At the r2SCAN meta-GGA level, a (001) slab of La2BaSe2F4 [No. 139] shows a surface energy σ of 0.31 J m⁻². According to r2SCAN meta-GGA, a (112) slab of CuNi3Fe4 [No. 139] has a surface energy σ of 2.47 J m⁻². At the r2SCAN+rVV10 level, a (11-20) slab of Sb3AsSe5S [No. 156] shows a surface energy σ of 0.41 J m⁻². According to r2SCAN+rVV10, the (110) surface of CsRbTlAsTe3 [P213] has a surface energy σ of 0.28 J m⁻². According to r2SCAN meta-GGA, a (10-10) slab of BiLa6S7 [No. 146] has a surface energy σ of 0.64 J m⁻². At the r2SCAN meta-GGA level, a (10-1) slab of TaLuSr2N4 [No. 13] shows a surface energy σ of 0.67 J m⁻². According to r2SCAN meta-GGA, a (100) slab of A15 W3Si has a surface energy σ of 2.90 J m⁻². According to r2SCAN meta-GGA, a (015) slab of Ir2RhNi2 [No. 71] has a surface energy σ of 2.23 J m⁻².